First-principles data

When Si7C (P-4m2) (under 15 GPa) is calculated with r²SCAN, the mean atomic volume is 15.6 Å3/atom.

We ran PET-OMat-S (machine-learned potential) on Ni2TiAl (Fm-3m) and found that its mean atomic volume is 12.7 Å3/atom.

When Hg2InAlI4 (P1) (under biaxial strain of +2.25% in the (001) plane) is calculated with HSE, the mean atomic volume is 45.7 Å3/atom.

When Hf2N2S (P-3m1) (under 4 GPa) is calculated with GGA-PBEsol, the mean atomic volume is 13.6 Å3/atom.